Calculated properties

formula  space group  theory  result
Cl<sub>2</sub>O<sub>11</sub>Te<sub>6</sub>  P2<sub>1</sub>, monoclinic  r²SCAN  E<sub>form</sub> -1.00 eV/atom
PbTiO3  Amm2  HSE06  calculated smallest valence-to-conduction band separation at the same k-point 3.66 eV